First-principles data

Compound & System & Theory & Remark & Core-level Cl 2p3/2 binding-energy shift (relative to Cl bonded to Si in gaseous Si(nPr)Cl3) [eV] \\
\hline
α-cristobalite SiO$_{2}$(101) surface with 4.9 single silanol groups per nm² & Cl atom (in C3H8ClOSi; bonded to Si) of the adsorbed product of the step O-Si(nPr)Cl2* + H2O → O-Si(nPr)Cl(OH)* + HCl (earlier: Si(nPr)Cl3 binds at O-H and loses Cl as HCl), at a coverage of 0.61/nm² & PBEsol ΔSCF on r2SCAN+rVV10 geometries & not checked against measurements; the product may have lower forms & -0.74 \\